First-principles data

rhombohedral In₂PBi (space group R3m) by DFT-r2SCAN -> density 6.149 g/cm³, avg. NN distance rNN 2.655 Å, a-axis lattice constant 4.457 Å, c-axis length 22.11 Å, mean distance between the bismuth site and the 4 closest atoms 2.853 Å